a single Cl adatom on Ir(111)
functional: r2SCAN+rVV10
shortest distance to an Ir atom at the transition state of the lowest-barrier hop: 2.47 Å
adatom height at the transition state of the easiest hop, relative to the clean surface's outermost atom: 2.01 Å
Bader charge at the saddle point of the lowest-barrier hop: -0.37 e
abs(ms) of the adatom from Hirshfeld partitioning, saddle point of the lowest-barrier hop: 0.00 μ_B